DFT results

formula  symmetry  system  functional  work function [eV]
NbCuGe  P4/nmm, no. 129  (112)-oriented surface  DFT (r2SCAN)  4.45